Relaxed structures from a DFT study of these cases:
- an O vacancy near the interface of amorphous SiO2 on amorphous InGaZnO4 (model 2)
- an O vacancy with added 2 H near the interface of amorphous SiO2 on amorphous InGaZnO4 (model 2)

They can include metastable forms and reference structures, such as a clean host or a free molecule. Learned potentials proposed many of the starting structures, and made any amorphous part.

A periodic cell (Ga20In20O149Si35Zn20, charge +2), relaxed in r2SCAN:
244
Lattice="11 0 0 0 11 0 0 0 26.7144" pbc="T T T"
In 8.313 5.768 0.039
In 10.958 9.011 0.046
Zn 8.98 1.16 0.244
O 6.952 1.44 0.179
O 3.484 9.03 0.181
Zn 10.687 3.525 0.624
O 7.208 3.938 0.551
O 6.602 6.865 0.731
Zn 5.834 0.126 0.908
O 6.764 9.454 0.896
O 9.702 10.533 0.964
Ga 2.504 10.493 1.125
Zn 2.627 7.547 1.269
O 9.717 7.806 1.3
Zn 2.334 2.537 1.721
O 3.9 6.206 1.731
O 4.194 0.046 1.792
O 9.537 2.412 1.853
O 1.407 9.161 1.856
O 0.994 4.071 2.03
O 9.022 5.34 2.081
O 1.583 0.837 2.185
In 8.47 9.211 2.226
Zn 10.689 6.534 2.313
Zn 10.552 0.692 2.421
In 7.867 3.465 2.574
In 5.67 6.643 2.599
O 1.437 6.813 2.996
O 3.434 3.27 3.072
In 2.775 5.213 3.205
O 6.59 2.026 3.374
O 7.418 7.646 3.428
Ga 4.539 10.256 3.452
O 8.956 10.803 3.501
O 6.722 5.075 3.67
Ga 1.609 8.576 3.661
O 3.52 8.743 3.728
In 0.008 3.543 3.77
Ga 8.463 6.014 3.81
O 6.342 10.203 3.768
Zn 4.806 2.373 4.032
Zn 1.903 0.819 4.239
Ga 7.414 0.655 4.299
O 0.144 1.607 4.336
O 9.126 4.089 4.413
O 10.018 6.775 4.429
O 3.836 0.608 4.497
O 4.389 6.226 4.465
O 0.883 9.996 4.667
O 1.507 4.607 5.111
Zn 6.849 8.675 5.08
Zn 10.059 0.065 5.17
Ga 5.713 5.146 5.34
Ga 3.708 7.687 5.483
O 8.567 1.332 5.62
O 4.582 3.614 5.646
O 1.803 7.758 5.577
In 0.249 6.304 6.045
O 5.002 9.002 5.975
O 8.327 9.556 5.996
Ga 2.763 3.58 6.117
O 6.624 6.772 6.134
O 2.364 1.766 6.317
O 6.084 0.981 6.361
In 8.965 3.257 6.379
In 4.248 0.054 6.511
O 7.011 4.255 6.459
Ga 1.085 9.474 6.478
O 10.95 10.96 7.037
O 9.524 5.374 7.134
O 4.003 6.65 7.131
Zn 7.783 0.406 7.221
Zn 6.056 2.724 7.257
Ga 7.711 5.849 7.309
O 2.679 9.849 7.289
Ga 0.843 1.535 7.37
O 10.816 3.046 7.371
O 10.874 8.295 7.421
Zn 5.543 7.811 7.515
Ga 9.073 8.832 7.452
O 2.829 4.032 7.906
O 8.02 2.276 8.139
O 1.101 6.088 8.172
Ga 2.969 5.84 8.374
O 8.19 7.497 8.379
O 4.278 0.62 8.641
Zn 10.909 4.559 8.595
O 8.484 10.208 8.643
Zn 3.287 2.421 8.919
O 1.503 1.552 9.104
O 5.404 3.004 9.09
O 7.082 5.391 9.059
O 5.423 8.874 9.056
Ga 0.706 7.761 9.165
In 3.452 9.727 9.222
O 2.656 7.702 9.61
Zn 10.182 10.606 9.551
Ga 8.581 2.773 9.775
Ga 8.746 6.184 9.796
O 0.838 9.607 9.826
Ga 5.641 4.645 9.871
O 9.458 4.405 10.014
O 3.933 5.45 10.031
In 7.245 8.989 10.053
O 10.366 7.092 10.201
In 5.35 1.17 10.367
O 9.849 1.477 10.391
Ga 0.617 2.145 10.582
O 1.087 3.939 10.901
O 3.69 2.593 10.995
O 7.357 2.182 11.136
O 7.895 7.191 11.121
Ga 3.582 7.196 11.192
O 9.153 9.683 11.171
O 3.666 10.788 11.218
O 6.442 10.586 11.312
Ga 2.882 4.24 11.455
O 6.038 4.783 11.728
In 1.563 10.107 11.736
O 5.259 7.866 11.753
In 8.355 0.449 11.937
O 1.116 1.129 11.981
In 9.71 7.944 12.191
O 2.882 5.914 12.338
Zn 6.221 3.111 12.442
Zn 0.014 4.702 12.385
O 2.822 8.514 12.374
In 6.585 6.558 12.645
In 4.731 9.685 12.693
In 2.969 1.604 12.873
O 10.928 6.489 12.904
O 5.261 1.744 13.202
O 2.892 3.602 13.299
O 0.395 9.207 13.335
Zn 1.512 7.372 13.385
O 8.186 7.311 13.722
O 10.485 3.593 13.771
O 2.338 10.848 13.861
O 8.58 10.987 13.852
In 3.456 5.25 14.319
O 5.351 6.226 14.396
O 5.365 10.515 14.443
Si 1.086 10.106 14.573
Si 5.368 1.091 14.725
O 2.239 6.705 15.146
Si 9.316 10.501 15.185
O 10.886 10.972 15.203
O 3.88 1.641 15.279
Si 10.678 3.259 15.309
Si 8.364 7.606 15.318
O 9.31 8.893 15.402
O 6.64 1.733 15.514
O 1.278 2.674 15.466
O 9.327 2.389 15.709
O 4.241 8.249 15.737
O 1.7 9.162 15.732
Si 5.427 7.152 15.781
O 6.858 7.843 15.906
Si 2.775 2.556 16.072
O 9.032 6.388 16.086
Si 2.676 7.953 16.126
O 3.61 4.043 16.181
Si 8.062 1.623 16.388
O 10.659 4.432 16.45
O 8.507 0.08 16.461
O 5.062 6.099 16.945
Si 9.615 5.402 17.224
Si 4.56 4.653 17.446
O 2.689 2 17.545
O 2.572 7.654 17.688
O 5.84 3.759 17.756
O 7.785 2.125 17.894
O 8.339 4.658 17.883
O 10.363 6.238 18.372
O 0.448 0.852 18.475
Si 7.307 3.561 18.457
O 3.592 4.762 18.698
Si 1.733 1.818 18.822
O 1.2 3.248 19.336
Si 2.545 7.944 19.286
O 9.713 9.782 19.389
O 2.959 9.468 19.603
Si 10.67 0.074 19.681
O 1.084 7.56 19.823
O 2.737 1.117 19.875
Si 10.792 6.6 19.891
O 3.599 6.997 20.042
O 7.206 3.631 20.062
Si 3.759 5.408 20.192
O 9.761 1.155 20.494
Si 2.457 10.677 20.561
O 0.09 5.212 20.686
O 5.236 5.186 20.729
O 9.663 7.473 20.655
O 0.859 10.553 20.664
Si 1.181 4.015 20.768
Si 9.19 9.011 20.761
O 2.625 4.692 21.082
O 7.597 9.06 21.092
Si 6.438 4.309 21.335
O 0.914 2.855 21.862
Si 9.269 0.611 21.951
O 9.733 10.012 21.975
O 3.105 10.691 22.011
O 7.65 0.542 22.077
O 7.381 5.289 22.176
O 5.77 3.16 22.255
Si 7.114 10.005 22.347
O 5.521 9.871 22.396
O 9.946 1.551 23.073
Si 4.284 10.634 23.088
Si 0.395 2.265 23.265
O 9.609 4.962 23.421
O 8.684 7.343 23.353
Si 8.203 5.786 23.482
O 4.821 1.074 23.567
Si 5.251 2.616 23.665
O 7.726 9.668 23.819
O 1.321 1.196 24.08
O 3.905 3.378 24.223
O 0.46 3.479 24.317
O 0.904 6.007 24.324
Si 8.784 8.576 24.399
O 3.71 9.867 24.379
Si 10.744 4.895 24.537
O 6.421 2.833 24.776
O 10.232 9.066 24.838
O 7.473 5.534 24.873
O 3.193 7.294 24.869
Si 2.013 6.346 25.448
O 5.53 8.37 25.443
Si 3.933 8.642 25.392
Si 1.162 1.247 25.703
Si 3.42 3.507 25.755
O 8.102 8.051 25.818
O 2.684 4.925 25.988
O 10.175 4.924 26.081
O 10.754 1.828 26.257
O 2.356 2.323 26.302
O 1.471 10.778 26.303
Si 6.328 2.898 26.392
Si 6.668 8.217 26.547
O 1.259 7.131 26.648
O 4.723 3.162 26.71

A periodic cell (Ga20In20O149Si35Zn20), relaxed in r2SCAN:
244
Lattice="11 0 0 0 11 0 0 0 26.7144" pbc="T T T"
In 10.972 9.013 0.048
O 3.449 9.056 0.063
Zn 9.005 1.143 0.238
O 6.975 1.494 0.154
In 8.404 5.879 0.162
Zn 10.685 3.518 0.636
O 7.202 4.007 0.577
O 6.622 6.96 0.725
O 6.74 9.53 0.904
Zn 5.888 0.249 1.026
O 9.718 10.51 0.979
Ga 2.517 10.493 1.09
Zn 2.651 7.54 1.211
O 9.677 7.742 1.226
O 3.923 6.217 1.697
O 4.204 0.006 1.777
O 9.512 2.378 1.792
Zn 2.325 2.509 1.752
O 1.436 9.132 1.804
O 0.998 4.025 2.033
O 9.069 5.305 2.109
O 1.596 0.805 2.151
In 8.444 9.197 2.233
Zn 10.533 0.688 2.449
Zn 10.675 6.559 2.372
In 7.863 3.413 2.579
In 5.683 6.645 2.599
O 1.462 6.798 2.94
O 3.536 3.29 2.955
In 2.807 5.199 3.183
O 6.58 1.933 3.316
O 7.452 7.61 3.43
Ga 4.553 10.207 3.436
O 8.92 10.766 3.523
O 6.723 5.039 3.641
Ga 1.664 8.542 3.632
O 3.566 8.682 3.689
In 0.034 3.549 3.817
Ga 8.466 5.954 3.841
O 6.347 10.138 3.771
Zn 4.802 2.337 4.007
O 0.135 1.57 4.249
Zn 1.899 0.769 4.255
Ga 7.344 0.62 4.411
O 9.106 4.036 4.387
O 10.04 6.737 4.403
O 3.846 0.567 4.47
O 4.413 6.19 4.455
O 0.932 9.95 4.618
Zn 10.054 0.016 5.144
O 1.549 4.585 5.064
Zn 6.891 8.64 5.112
Ga 5.723 5.089 5.332
Ga 3.737 7.633 5.507
O 1.838 7.72 5.543
O 8.605 1.293 5.634
O 4.577 3.563 5.607
In 0.276 6.297 6.046
O 5.026 8.94 5.992
Ga 2.762 3.533 6.111
O 6.675 6.727 6.099
O 8.312 9.545 6.094
O 6.152 0.928 6.234
O 2.348 1.714 6.267
In 8.964 3.2 6.378
O 7.018 4.212 6.438
In 4.289 -0.001 6.484
Ga 1.112 9.428 6.459
O 10.958 10.891 6.924
O 9.563 5.285 7.037
O 4.024 6.59 7.142
Zn 7.83 0.376 7.284
Zn 6.087 2.658 7.251
O 10.855 2.97 7.277
Ga 7.783 5.821 7.277
O 2.699 9.801 7.289
Ga 0.839 1.434 7.364
O 10.912 8.251 7.421
Zn 5.615 7.71 7.516
Ga 9.127 8.858 7.549
O 2.808 3.983 7.889
O 8.025 2.255 8.161
O 1.09 6.033 8.152
Ga 2.961 5.792 8.39
O 8.332 7.408 8.37
Zn 10.888 4.483 8.47
O 4.41 0.536 8.57
Zn 3.305 2.308 8.816
O 8.46 10.152 8.773
O 5.351 3.011 9.025
O 7.144 5.366 9.002
O 1.553 1.42 9.057
O 5.505 8.704 9.086
Ga 0.7 7.725 9.187
In 3.588 9.599 9.178
O 2.629 7.605 9.643
Ga 8.589 2.696 9.849
Ga 5.728 4.61 9.841
Ga 8.709 6.175 9.828
O 9.514 4.393 10.017
O 3.962 5.371 10.04
O 0.541 9.472 9.977
Zn 9.962 10.624 9.962
In 7.193 9.008 10.238
O 9.962 1.548 10.328
O 10.468 6.88 10.298
In 5.344 1.198 10.362
Ga 0.726 2.08 10.553
O 3.553 2.319 10.9
O 1.26 3.854 10.899
O 7.288 2.131 11.115
O 3.56 10.507 11.091
O 7.974 7.191 11.212
Ga 3.14 4.111 11.332
Ga 3.564 7.064 11.267
Zn 0.026 5.238 11.414
O 6.223 10.54 11.437
O 8.901 9.8 11.523
O 6.19 4.785 11.606
In 1.573 10.044 11.696
O 5.238 7.697 11.881
O 1.114 1.092 12.037
In 9.701 8.023 12.345
In 7.864 0.494 12.408
O 2.762 5.7 12.352
O 2.71 8.319 12.449
Zn 6.226 3.24 12.684
In 4.58 9.558 12.706
In 6.731 6.425 12.769
O 10.798 6.355 12.94
O 4.163 3.512 12.991
In 2.798 1.744 13.063
Zn 1.462 7.121 13.401
O 0.358 9.229 13.363
O 6.362 1.637 13.687
O 7.967 4.668 13.692
O 8.21 7.577 13.908
O 2.495 10.724 13.859
O 9.092 0.819 13.967
In 3.523 5.039 14.248
O 5.499 10.307 14.379
O 5.382 6.229 14.483
Si 1.201 10.018 14.553
O 2.214 3.095 14.699
Si 5.661 0.806 14.899
Si 8.612 4.209 15.019
O 2.257 6.459 15.187
O 0.223 0.048 15.302
Si 9.606 0.043 15.253
O 4.204 1.506 15.25
Si 8.231 8.138 15.428
O 8.984 9.546 15.402
O 7.921 3.008 15.74
O 1.618 8.94 15.686
Si 5.407 7.204 15.802
O 4.131 8.185 15.787
Si 3.19 2.607 15.877
O 9.738 4.89 15.919
O 6.694 8.138 15.935
Si 2.605 7.758 16.12
O 4.079 3.988 16.217
O 6.513 0.935 16.299
O 9.154 0.82 16.607
O 8.959 7.214 16.552
Si 7.849 1.715 16.756
O 5.277 6.185 17.069
O 2.453 2.099 17.178
Si 9.384 5.841 17.248
Si 4.737 4.743 17.524
O 2.498 7.526 17.707
O 8.218 5.029 18.025
O 5.92 3.838 18.084
O 7.922 2.332 18.243
O 0.467 0.823 18.346
O 10.562 6.133 18.291
Si 1.739 1.82 18.579
Si 7.409 3.791 18.707
O 3.61 4.838 18.652
O 1.242 3.209 19.24
Si 2.552 7.915 19.276
O 9.812 9.745 19.314
O 2.844 1.088 19.519
O 2.997 9.442 19.53
Si 10.738 0.071 19.584
Si 10.851 6.548 19.851
O 1.101 7.558 19.88
O 3.601 7.003 20.083
Si 3.767 5.409 20.173
O 7.436 3.89 20.305
O 9.813 1.138 20.388
Si 2.556 10.746 20.391
O 9.655 7.413 20.528
O 0.119 5.15 20.635
O 0.961 10.643 20.575
Si 1.214 3.945 20.687
O 5.237 5.185 20.727
Si 9.249 8.979 20.675
O 2.641 4.642 21.028
O 7.657 9.042 21.006
Si 6.445 4.438 21.473
Si 9.322 0.593 21.84
O 0.96 2.78 21.774
O 3.249 10.892 21.821
O 7.701 0.538 21.912
O 9.803 9.992 21.871
Si 7.16 10.017 22.239
O 5.802 3.197 22.278
O 5.567 9.886 22.274
O 7.205 5.494 22.389
O 9.976 1.521 22.978
Si 4.344 10.669 22.979
Si 0.418 2.243 23.198
O 9.546 5.006 23.432
O 8.743 7.429 23.389
O 4.934 1.057 23.559
Si 8.198 5.907 23.598
Si 5.292 2.622 23.684
O 7.772 9.755 23.719
O 1.341 1.204 24.041
O 3.912 3.337 24.204
O 0.428 3.491 24.197
O 3.703 9.826 24.188
O 0.894 6.001 24.272
Si 8.808 8.697 24.4
Si 10.725 4.895 24.511
O 6.456 2.913 24.779
O 3.206 7.293 24.782
O 10.257 9.187 24.83
O 7.534 5.69 25.018
Si 3.928 8.663 25.293
Si 2.021 6.354 25.382
O 5.532 8.431 25.4
Si 1.165 1.258 25.671
Si 3.425 3.507 25.739
O 8.092 8.249 25.804
O 2.699 4.937 25.918
O 10.202 4.907 26.062
O 10.749 1.841 26.189
O 2.353 2.336 26.262
O 1.478 10.793 26.265
Si 6.354 2.964 26.404
Si 6.654 8.31 26.537
O 1.278 7.149 26.576
O 4.733 3.184 26.683

A periodic cell (Ga20In20O149Si35Zn20, charge -1, net moment 1 μB), relaxed in r2SCAN:
244
Lattice="11 0 0 0 11 0 0 0 26.7144" pbc="T T T"
In 8.377 5.892 0.14
In 0.012 9.03 0.082
O 3.448 9.091 0.06
O 7.014 1.495 0.188
Zn 9.022 1.144 0.253
Zn 10.667 3.538 0.621
O 7.212 4.016 0.559
O 6.633 7.013 0.748
O 6.81 9.597 0.945
O 9.759 10.531 1.014
Ga 2.562 10.528 1.111
Zn 2.674 7.577 1.22
O 9.713 7.766 1.264
Zn 6.057 0.367 1.397
Zn 2.284 2.551 1.716
O 3.951 6.259 1.702
O 9.524 2.401 1.81
O 1.461 9.165 1.812
O 4.245 10.992 1.827
O 0.963 4.064 2.017
O 9.049 5.323 2.11
O 1.615 0.836 2.162
In 8.488 9.207 2.269
Zn 10.686 6.521 2.368
Zn 10.546 0.704 2.481
In 7.865 3.431 2.574
In 5.706 6.658 2.622
O 3.561 3.343 2.825
O 1.473 6.813 2.905
O 6.577 1.864 3.196
In 2.829 5.233 3.185
O 7.473 7.617 3.459
Ga 4.533 10.206 3.501
Ga 1.62 8.538 3.644
O 8.912 10.799 3.551
O 6.737 5.041 3.654
O 3.521 8.7 3.719
O 6.351 10.191 3.737
In 0.009 3.567 3.798
Zn 4.789 2.349 3.889
Ga 8.477 5.95 3.877
Zn 1.884 0.768 4.268
O 0.139 1.594 4.259
O 9.089 4.026 4.415
O 10.075 6.681 4.42
O 3.834 0.611 4.476
Ga 7.331 0.655 4.471
O 4.433 6.242 4.456
O 0.901 9.961 4.606
O 1.538 4.583 4.99
Zn 6.914 8.663 5.114
Zn 10.033 0.019 5.186
O 4.578 3.583 5.407
Ga 5.726 5.104 5.35
O 1.785 7.723 5.537
Ga 3.725 7.721 5.495
O 8.615 1.341 5.664
O 5.062 9.04 5.915
Ga 2.797 3.568 5.984
O 6.69 6.715 6.141
O 8.364 9.499 6.071
O 6.173 0.986 6.25
In 0.213 6.311 6.158
O 2.383 1.77 6.308
In 4.287 0.1 6.501
In 9.018 3.243 6.465
O 6.961 4.207 6.5
Ga 1.081 9.423 6.461
O 0 10.922 6.907
O 9.519 5.278 7.104
O 4.028 6.806 7.109
O 2.716 9.817 7.207
Zn 7.862 0.415 7.331
Ga 0.893 1.419 7.442
Zn 6.117 2.679 7.436
O 10.914 2.976 7.397
Ga 7.725 5.777 7.399
O 10.847 8.259 7.431
Zn 5.665 7.827 7.48
O 3.07 4.196 7.643
Ga 9.021 8.821 7.629
O 8.012 2.32 8.177
O 1.104 6.059 8.15
Ga 3.019 5.931 8.344
O 8.211 7.361 8.453
O 4.395 0.614 8.56
Zn 0.193 4.385 8.739
O 8.453 10.2 8.721
Zn 3.185 2.579 8.752
O 5.526 8.855 9.014
O 1.696 1.211 9.096
O 5.199 3.062 9.148
In 3.558 9.656 9.128
O 7.224 5.17 9.16
Ga 0.642 7.753 9.216
O 2.57 7.717 9.549
O 1.739 3.655 9.838
Ga 8.578 2.714 9.883
O 4.142 5.689 9.876
Ga 8.737 6.138 9.935
Ga 5.682 4.643 10.046
O 0.441 9.488 10.005
Zn 9.832 10.6 10.018
O 9.985 1.559 10.197
O 9.573 4.356 10.241
O 10.365 7.009 10.306
In 5.145 1.227 10.429
Ga 0.768 1.991 10.544
In 6.847 8.787 10.607
O 7.232 2.095 11.016
O 3.485 10.531 11.019
Ga 3.644 7.053 11.14
O 7.926 6.972 11.415
Ga 2.609 3.903 11.462
O 8.661 9.716 11.486
O 6.051 10.632 11.488
O 3.984 2.667 11.602
O 5.183 7.946 11.735
In 1.572 9.945 11.687
O 6.068 4.776 11.866
O 0.832 0.831 12.008
O 0.926 3.373 12.098
Zn 10.47 4.653 12.081
O 2.891 5.546 12.273
In 9.696 8.019 12.29
O 2.607 8.13 12.313
In 7.718 0.534 12.365
Zn 5.555 3.164 12.711
In 4.407 9.633 12.788
O 10.699 6.305 12.974
In 7.358 5.899 13.225
Zn 1.466 6.855 13.27
O 0.279 9.118 13.359
O 6.282 1.703 13.637
O 9.237 0.635 13.718
In 0.51 2.037 13.669
O 9.883 3.458 13.731
O 2.55 10.4 13.779
O 8.331 7.778 14.006
In 3.917 5.144 14.118
O 5.581 10.325 14.349
O 5.575 6.521 14.376
Si 1.23 9.839 14.482
O 2.166 2.917 14.603
Si 8.894 4.264 14.726
Si 5.681 0.825 14.887
O 2.446 6.459 15.044
O 0.326 0.116 15.072
Si 9.656 0.093 15.16
O 4.275 1.458 15.4
O 7.846 3.276 15.509
Si 8.311 8.257 15.539
O 9.034 9.7 15.642
O 1.528 8.847 15.725
Si 3.164 2.543 15.786
Si 5.479 7.343 15.784
O 4.157 8.282 15.783
O 9.777 4.935 15.953
O 6.726 0.992 16.149
Si 2.648 7.727 16.055
O 6.772 8.235 16.08
O 3.987 3.97 16.157
O 9.355 1.214 16.278
Si 7.954 1.987 16.494
O 9.07 7.321 16.616
O 5.23 6.181 16.918
O 2.368 2.105 17.1
Si 9.395 5.873 17.223
Si 4.713 4.739 17.414
O 2.541 7.448 17.643
O 8.044 2.498 18.03
O 5.919 3.861 17.98
O 8.156 5.199 18.034
O 0.455 0.796 18.321
O 10.566 6.086 18.313
Si 1.732 1.806 18.524
Si 7.416 3.874 18.594
O 3.639 4.843 18.6
O 1.249 3.175 19.239
Si 2.576 7.882 19.2
O 9.823 9.735 19.33
O 2.855 1.061 19.442
O 3.012 9.418 19.437
Si 10.759 0.055 19.581
Si 10.882 6.532 19.839
O 1.129 7.552 19.824
O 3.622 6.993 20.042
Si 3.808 5.399 20.118
O 7.419 3.853 20.209
Si 2.59 10.716 20.316
O 9.851 1.131 20.394
O 0.999 10.621 20.547
O 9.715 7.407 20.566
Si 1.259 3.934 20.671
O 0.182 5.152 20.654
O 5.273 5.198 20.698
Si 9.292 8.966 20.698
O 2.702 4.609 20.983
O 7.702 9.024 21.045
Si 6.489 4.431 21.41
O 3.305 10.844 21.742
Si 9.36 0.591 21.846
O 1.007 2.79 21.787
O 7.739 0.53 21.924
O 9.848 9.994 21.887
O 5.849 3.219 22.267
O 7.282 5.476 22.32
O 5.613 9.869 22.298
Si 7.204 10.011 22.263
Si 4.365 10.664 22.94
O 10.005 1.535 22.978
Si 0.445 2.26 23.2
O 9.589 5.03 23.424
O 8.757 7.436 23.404
O 4.928 1.073 23.489
Si 8.222 5.905 23.568
Si 5.321 2.625 23.658
O 7.816 9.769 23.748
O 1.36 1.217 24.049
O 3.951 3.35 24.197
O 0.445 3.504 24.211
O 3.716 9.841 24.164
O 0.941 6.01 24.283
Si 8.834 8.694 24.427
Si 10.757 4.919 24.513
O 6.484 2.864 24.771
O 3.255 7.317 24.801
O 10.285 9.171 24.865
O 7.535 5.673 24.979
Si 3.955 8.707 25.3
Si 2.068 6.373 25.391
O 5.561 8.511 25.439
Si 1.183 1.278 25.678
Si 3.463 3.518 25.733
O 8.109 8.242 25.829
O 2.752 4.955 25.919
O 10.205 4.941 26.057
O 10.761 1.855 26.196
O 2.365 2.368 26.255
O 1.504 10.825 26.286
Si 6.383 2.939 26.397
O 1.312 7.158 26.581
Si 6.681 8.384 26.581
O 4.766 3.174 26.671

A periodic cell (Ga20In20O149Si35Zn20), relaxed in r2SCAN:
244
Lattice="11 0 0 0 11 0 0 0 26.7144" pbc="T T T"
O 3.444 9.101 0.02
In 8.387 5.878 0.148
In 10.979 9.018 0.058
Zn 9.005 1.147 0.24
O 6.98 1.492 0.171
Zn 10.661 3.527 0.617
O 7.21 4.007 0.574
O 6.626 6.976 0.729
O 6.755 9.542 0.921
O 9.722 10.521 0.994
Zn 5.912 0.267 1.109
Ga 2.523 10.513 1.071
Zn 2.669 7.573 1.192
O 9.69 7.758 1.255
Zn 2.267 2.554 1.695
O 3.945 6.274 1.711
O 4.2 0.002 1.804
O 9.512 2.391 1.805
O 1.453 9.148 1.793
O 0.948 4.058 2.016
O 1.574 0.831 2.117
O 9.049 5.32 2.126
In 8.457 9.218 2.248
Zn 10.676 6.527 2.368
Zn 10.507 0.705 2.474
In 7.869 3.438 2.592
In 5.705 6.67 2.622
O 3.527 3.337 2.829
O 1.464 6.801 2.905
In 2.832 5.237 3.195
O 6.582 1.946 3.292
O 7.465 7.636 3.453
Ga 4.534 10.237 3.487
O 8.909 10.804 3.544
Ga 1.623 8.524 3.629
O 6.742 5.064 3.667
O 3.518 8.73 3.732
In 0.015 3.557 3.802
O 6.34 10.209 3.757
Zn 4.78 2.372 3.888
Ga 8.473 5.964 3.884
Zn 1.867 0.709 4.155
O 0.165 1.586 4.285
O 9.102 4.019 4.433
O 10.065 6.692 4.438
O 3.79 0.628 4.466
Ga 7.331 0.677 4.455
O 4.426 6.256 4.47
O 0.884 9.938 4.585
O 1.525 4.578 5.02
Zn 6.902 8.687 5.103
Zn 10.028 0.006 5.182
O 4.563 3.609 5.403
Ga 5.73 5.103 5.351
O 1.778 7.71 5.538
Ga 3.725 7.736 5.506
O 8.608 1.315 5.684
O 5.067 9.047 5.937
Ga 2.805 3.596 6.017
O 6.69 6.697 6.147
O 8.358 9.486 6.085
In 0.214 6.287 6.158
O 6.151 0.985 6.295
Ga 1.075 9.394 6.443
In 4.255 0.116 6.495
O 2.479 1.802 6.485
In 9.022 3.215 6.474
O 6.96 4.182 6.51
O 0.001 10.895 6.896
O 9.528 5.247 7.123
O 4.011 6.854 7.145
O 2.703 9.8 7.197
Zn 7.836 0.376 7.328
O 10.915 2.93 7.433
Ga 7.728 5.748 7.389
Ga 0.897 1.374 7.458
Zn 6.131 2.66 7.467
Zn 5.688 7.826 7.473
O 10.851 8.246 7.458
Ga 9.021 8.796 7.631
O 3.093 4.231 7.674
O 8.025 2.292 8.21
O 1.097 6.042 8.175
Ga 3.016 5.957 8.37
O 8.212 7.332 8.451
O 4.362 0.557 8.576
Zn 3.167 2.514 8.663
Zn 0.225 4.354 8.736
O 8.446 10.172 8.733
O 1.658 1.121 9.129
O 5.509 8.787 9.055
In 3.548 9.591 9.106
O 5.185 3.014 9.181
O 7.216 5.137 9.158
Ga 0.633 7.726 9.233
O 2.557 7.692 9.597
Ga 8.595 2.705 9.902
O 1.783 3.57 9.855
O 4.114 5.665 9.927
Ga 8.729 6.109 9.919
Ga 5.664 4.627 10.025
Zn 9.834 10.587 10
O 0.408 9.441 10.088
O 9.588 4.339 10.249
O 9.974 1.532 10.296
O 10.358 6.97 10.319
In 5.034 1.154 10.447
Ga 0.78 1.964 10.553
In 6.843 8.763 10.617
O 3.505 10.47 11.025
O 7.25 2.134 11.087
Ga 3.681 7.009 11.219
O 7.909 6.948 11.393
Ga 2.692 3.842 11.461
O 8.659 9.696 11.489
O 6.062 10.628 11.499
O 4.062 2.621 11.709
In 1.593 9.943 11.707
O 5.215 7.916 11.823
O 6.038 4.784 11.859
O 0.925 0.86 12.056
O 0.974 3.417 12.123
Zn 10.505 4.677 12.054
In 9.677 7.998 12.246
In 7.758 0.497 12.351
O 3.008 5.446 12.36
O 2.623 8.09 12.352
Zn 5.903 3.03 12.469
In 4.436 9.627 12.819
O 10.671 6.31 12.988
In 7.303 5.886 13.208
Zn 1.342 7.048 13.341
O 0.329 9.078 13.429
O 9.283 0.667 13.682
O 6.374 1.688 13.673
In 0.542 2.103 13.671
O 9.923 3.493 13.761
O 2.583 10.405 13.79
O 8.311 7.753 13.954
In 3.556 5.17 14.304
O 5.584 10.337 14.386
O 5.416 6.269 14.452
Si 1.259 9.891 14.516
O 2.364 3.161 14.552
Si 8.905 4.289 14.74
Si 5.724 0.837 14.905
O 0.344 0.183 15.045
Si 9.661 0.111 15.127
O 2.211 6.524 15.159
O 4.305 1.49 15.388
O 7.876 3.291 15.533
Si 8.282 8.258 15.48
O 9.012 9.707 15.554
O 4.112 8.209 15.712
Si 3.252 2.608 15.786
Si 5.431 7.266 15.765
O 1.545 8.981 15.823
O 9.782 4.994 15.949
O 6.716 8.194 15.931
O 4.114 4.035 16.127
Si 2.593 7.793 16.127
O 6.728 1.019 16.194
O 9.357 1.201 16.268
Si 7.976 1.999 16.517
O 9.009 7.356 16.606
O 2.343 2.19 17.024
O 5.263 6.243 17.028
Si 9.405 5.927 17.227
Si 4.79 4.774 17.463
O 2.567 7.508 17.702
O 8.102 2.51 18.049
O 5.983 3.872 17.995
O 8.216 5.213 18.075
O 0.469 0.827 18.274
O 10.604 6.188 18.276
Si 1.744 1.836 18.475
Si 7.48 3.882 18.628
O 3.661 4.82 18.594
O 1.266 3.193 19.208
O 2.889 1.076 19.348
Si 2.61 7.909 19.27
O 9.86 9.758 19.296
Si 10.777 0.091 19.547
O 3.062 9.437 19.507
Si 10.899 6.568 19.829
O 1.162 7.57 19.88
Si 3.817 5.385 20.122
O 3.66 6.982 20.056
O 7.459 3.846 20.238
Si 2.621 10.779 20.304
O 9.853 1.158 20.354
O 9.723 7.436 20.542
O 1.027 10.692 20.515
Si 1.248 3.945 20.647
O 0.168 5.16 20.604
O 5.282 5.151 20.68
Si 9.305 8.996 20.664
O 2.689 4.619 20.972
O 7.712 9.053 20.996
Si 6.495 4.408 21.422
O 3.325 10.968 21.73
Si 9.36 0.616 21.808
O 0.995 2.801 21.758
O 9.86 10.023 21.849
O 7.741 0.549 21.886
O 5.608 9.899 22.241
Si 7.202 10.029 22.218
O 5.852 3.189 22.263
O 7.251 5.471 22.34
O 9.995 1.557 22.946
Si 4.376 10.689 22.923
Si 0.438 2.27 23.176
O 9.567 5.018 23.421
O 8.741 7.432 23.385
O 4.963 1.059 23.545
Si 8.207 5.903 23.573
Si 5.327 2.623 23.668
O 7.805 9.771 23.705
O 1.345 1.219 24.026
O 3.714 9.823 24.11
O 3.945 3.342 24.187
O 0.446 3.507 24.192
O 0.912 6.014 24.27
Si 8.815 8.697 24.398
Si 10.74 4.912 24.504
O 6.483 2.902 24.777
O 3.225 7.311 24.77
O 10.267 9.175 24.84
O 7.534 5.684 24.992
Si 3.938 8.696 25.257
Si 2.044 6.369 25.372
O 5.541 8.471 25.402
Si 1.16 1.276 25.653
Si 3.445 3.515 25.718
O 8.094 8.254 25.805
O 2.731 4.952 25.901
O 10.2 4.928 26.053
O 10.741 1.854 26.178
O 2.35 2.359 26.239
O 1.473 10.816 26.253
Si 6.366 2.957 26.4
Si 6.659 8.332 26.543
O 1.299 7.158 26.568
O 4.746 3.18 26.667
